Simulation summary

When BaAgBiSe₃ (space group P2₁/m, #11) is calculated with hybrid DFT (HSE06), the calculated band gap is 1.58 eV.
When CaPb₃Te₄ (space group Pm-3m, #221) is calculated with hybrid DFT (HSE06), the calculated band gap is 1.21 eV.
When TaIr3B4 (space group P63/m) is calculated with DFT (r2SCAN), the calculated band gap is 0.00 eV.
We ran hybrid DFT (HSE06) on BaSn₂Sb₂ (space group R-3m, #166) (remark: without spin-orbit coupling) and found that its calculated band gap is 0.09 eV.
When Cs9AuO (space group Cmmm) is calculated with DFT (r2SCAN), the calculated band gap is 0.00 eV.
We ran hybrid DFT (HSE06) on ThRu₄As₁₀P₂ (space group C2/m, #12) and found that its calculated band gap is 0.39 eV.
We ran hybrid DFT (HSE06) on M'-type dysprosium orthotantalate (remark: 4f levels left out) and found that its calculated band gap is 5.69 eV.
When Zn₂PdO₃ (space group P4₂/mmc, #131) is calculated with hybrid DFT (HSE06), the calculated band gap is 1.30 eV.